With RPBE//r²SCAN+rVV10, we obtain for the reaction (O)2Zr(NMe2)2* + H2O → (O)2Zr(NMe2)(OH)* + HNMe2 (co-reactant's ligand exchange; following O-H* + Zr(NMe2)4 → O-Zr(NMe2)3* + HNMe2 and then O-H* + O-Zr(NMe2)3* → (O)2Zr(NMe2)2* + HNMe2; the grafted Zr is bonded to two O and one OH of the surface) on amorphous SiO2 with 4.1 OH per nm² (1.45 nm² cell) (remark: not checked against measurements; includes a rearrangement of the surface; one patch of a glass that a learned potential made) an adsorption energy before reaction (negative if bound) of -0.45 eV.
With rev-vdW-DF2//r²SCAN+rVV10, we obtain for the etch step (*Si)3CH + HF(g) → (*Si)3CF + H2(g) (HF replacing H) on 4H-SiC(000-1) with a single hydrogen atom chemisorbed on each first-layer C atom (0.98 nm² cell) (remark: not checked against measurements; on the hexagonally stacked one of this polytype's two terraces) an adsorption energy before reaction (negative if bound) of -0.16 eV, a reaction energy (from the separated reactants to the separated products) of 1.25 eV, a reaction energy (from the separated reactants to the adsorbed products, before desorption) of 1.19 eV and a desorption energy of the gaseous product of 0.06 eV.
With HSE06-D3(BJ)//r²SCAN+rVV10, we obtain for the reaction Si-H* + SbCl3 → Si-SbCl2* + HCl (ligand exchange on a hydrogen-ended surface) on H-passivated Si(100)-(2×1), each dimer atom bonded to one H (1.18 nm² cell) (remark: not checked against measurements) an adsorption energy before reaction (negative if bound) of -0.66 eV, a reaction energy (from the separated reactants to the separated products) of -0.25 eV, a reaction energy (from the separated reactants to the adsorbed products, before desorption) of -0.35 eV and a desorption energy of the gaseous product of 0.10 eV.
Calculations on the etch step Cl2(g) → Cl (on a further Ge) + Cl (on the site's own Ge and its neighbour Ge), with the surface's Ge-Ge and Ge-Ge parted (the first reaction of Cl2 near the Ge-Ge back bond of (*Ge)(*GeH)2GeCl) on Ge(110):H with one H per top Ge (1.36 nm² cell) with rev-vdW-DF2//r²SCAN+rVV10 (remark: not checked against measurements) yield an adsorption energy before reaction (negative if bound) of -0.28 eV and a reaction energy (from the separated reactants to the product) of -0.82 eV.
With HSE06-D3(BJ)//r²SCAN+rVV10, we obtain for the reaction O-H* + SiI4 → O-SiI3* + HI (first ligand exchange) on hydroxylated α-Al2O3(0001), with 15.3 bridging OH per nm² (1.37 nm² cell) (remark: not checked against measurements) an adsorption energy before reaction (negative if bound) of -0.92 eV, a reaction energy (from the separated reactants to the separated products) of -0.64 eV, a reaction energy (from the separated reactants to the separated products, at the best site found) of -0.98 eV, a reaction energy (from the separated reactants to the adsorbed products, before desorption) of -1.19 eV and a desorption energy of the gaseous product of 0.55 eV.
With RPBE//r²SCAN+rVV10, we obtain for the ligand transfer F* + HI → I* + HF, which hands I to a top Al atom (originally bonded to 5 F) on (11-20)-oriented α-AlF3 (1.39 nm² cell) (remark: not checked against measurements) an adsorption energy before reaction (negative if bound) of -0.04 eV, a reaction energy (from the separated reactants to the separated products) of 0.57 eV, a reaction energy (from the separated reactants to the adsorbed products, before desorption) of 0.04 eV and a desorption energy of the gaseous product of 0.53 eV.
Calculations on the reaction Ru(dmbd)(CO)3 → Ru(dmbd)(CO)2* + CO (neutral ligand's displacement; dmbd = 2,3-dimethylbutadiene) on hydroxylated monoclinic HfO2(-111), with 2.3 terminal OH and 2.3 bridging OH per nm² (1.31 nm² cell) with ωB97M-V//r²SCAN+rVV10 (remark: not checked against measurements) yield an adsorption energy before reaction (negative if bound) of -1.11 eV, a reaction energy (from the separated reactants to the separated products) of 0.02 eV, a reaction energy (from the separated reactants to the separated products, at the best site found) of -0.09 eV, a reaction energy (from the separated reactants to the adsorbed products, before desorption) of -0.10 eV and a desorption energy of the gaseous product of 0.12 eV.
With HSE06-D3(BJ)//r²SCAN+rVV10 with a CCSD(T) cluster correction, we obtain for the etch step (*N)2(*NH)SiCl + H2O(g) → (*N)(*NH)SiCl(OH) + *NH (H2O breaking the Si-N back bond (to *N)) on β-Si3N4(0001) with 6.0 × 10¹⁴ Cl/cm² and 6.0 × 10¹⁴ NH/cm² (1.50 nm² cell) (remark: not checked against measurements) an adsorption energy before reaction (negative if bound) of -0.14 eV and a reaction energy (from the separated reactants to the product) of 0.62 eV.
With rev-vdW-DF2//r²SCAN+rVV10, we obtain for the reaction Zn(C2H5)2(g) → ZnC2H5* + C2H5* (dissociative adsorption; ZnC2H5 goes to the As atom and C2H5 to the Ga atom) at two bonded surface atoms (bare Ga and bare As) on clean GaAs(110) (1.35 nm² cell) (remark: not checked against measurements) an adsorption energy before reaction (negative if bound) of -0.71 eV and a reaction energy (from the separated reactants to the product) of -1.29 eV.
Calculations on the reaction H2O → OH* + H* (dissociative adsorption) on bare InAs(110) (1.57 nm² cell) with RPBE//r²SCAN+rVV10 (remark: not checked against measurements) yield an adsorption energy before reaction (negative if bound) of -0.40 eV, a reaction energy (from the separated reactants to the product) of 0.66 eV and a reaction energy (from the separated reactants to the product, at the best site found) of 0.27 eV.
Calculations on the etch step (*C)2(*CH)CH + HF(g) → (*C)(*CH)CHF + *CH (HF breaking the C-C back bond) on C(100)-(2×1):H diamond with one H per dimer C (1.01 nm² cell) with HSE06-D3(BJ)//r²SCAN+rVV10 (remark: not checked against measurements) yield an adsorption energy before reaction (negative if bound) of -0.10 eV and a reaction energy (from the separated reactants to the product) of 3.46 eV.
Calculations on the reaction O-H* + Ti(NMe2)4 → O-Ti(NMe2)3* + HNMe2 (first ligand exchange) on hydroxylated bixbyite Y2O3(111) with 3.1 bridging OH/nm² (1.94 nm² cell) with rev-vdW-DF2//r²SCAN+rVV10 (remark: not checked against measurements; other bonds change too) yield an adsorption energy before reaction (negative if bound) of -1.75 eV.
With ωB97M-V//r²SCAN+rVV10, we obtain for the etch step *PH + HCl(g) → Cl (on 1 Ga) + *PH-H (HCl splitting its H-Cl bond; once the site has reacted with 1 HCl) on pristine GaP(110) surface (1.25 nm² cell) (remark: not checked against measurements) an adsorption energy before reaction (negative if bound) of -0.69 eV and a reaction energy (from the separated reactants to the product) of -0.59 eV.
Calculations on the etch step *TiF + HCl(g) → *TiF-Cl + H (on 1 O) (HCl splitting its H-Cl bond) on fluorinated rutile TiO2(110) surface with 5.2 terminal and 5.2 bridging F atoms per nm² (1.15 nm² cell) with r²SCAN+rVV10 (remark: not checked against measurements; sensitive to the slab's thickness; the surface is metastable, as it has a lower form) yield an adsorption energy before reaction (negative if bound) of -0.22 eV and a reaction energy (from the separated reactants to the product) of 1.09 eV.
Calculations on the reaction OH* + MeOH → OMe* + H2O (surface group's replacement) on hydroxylated hexagonal La2O3(0001), with 10.0 OH per nm² (1.20 nm² cell) with RPBE//r²SCAN+rVV10 (remark: not checked against measurements) yield an adsorption energy before reaction (negative if bound) of -0.27 eV, a reaction energy (from the separated reactants to the separated products) of 0.14 eV, a reaction energy (from the separated reactants to the adsorbed products, before desorption) of 0.17 eV and a desorption energy of the gaseous product of -0.04 eV.
With rev-vdW-DF2//r²SCAN+rVV10, we obtain for the reaction AsH2C(CH3)3(g) + CH3* → AsHC(CH3)3* + CH4(g) (exchange with a surface group; the molecule's H atom bonds to the surface group's C atom, and the rest of the molecule stays on the surface) at a surface In atom on otherwise clean InP(111)A-2×2 (a neighbouring P bears H, 1.80 nm² cell) (remark: not checked against measurements) an adsorption energy before reaction (negative if bound) of -0.70 eV, a reaction energy (from the separated reactants to the separated products) of -1.20 eV, a reaction energy (from the separated reactants to the adsorbed products, before desorption) of -1.35 eV and a desorption energy of the gaseous product of 0.15 eV.
Calculations on the reaction C2H4(g) → C2H4* (addition to dangling bonds; one C atom bonds to each site) at two top atoms that face each other across a trough (bare Ge and bare Ge) on otherwise hydrogen-terminated Si(110) surface (1.25 nm² cell) with rev-vdW-DF2//r²SCAN+rVV10 (remark: not checked against measurements) yield an adsorption energy before reaction (negative if bound) of -0.51 eV and a reaction energy (from the separated reactants to the product) of -2.12 eV.